{"compound": "ruthenium monoaluminide", "space_group": "No. 221", "system": "Zr occupying the Ru site at the (110) glide plane, sheared to the top of the [001] slip barrier,", "method": "DFT (r2SCAN)", "remark": "this method probably overstates the magnetism", "net atomic charge of Zr from Bader analysis, site nearest the fault plane [e]": 1.38, "d_min(Zr–X) at the site nearest the fault plane, X = any neighboring atom [angstrom]": 2.619, "Bader charge of Zr far from the fault [e]": 1.33, "nearest-neighbor distance of Zr far from the fault [angstrom]": 2.791}